Computed values

formula, space group, method, reflectance at 450 nm [%], reflectance at 550 nm [%], reflectance at 633 nm [%], reflectance at 650 nm [%]
BaMgPt2Sn, No. 119, DFT-r2SCAN, 40, 48, 57, 58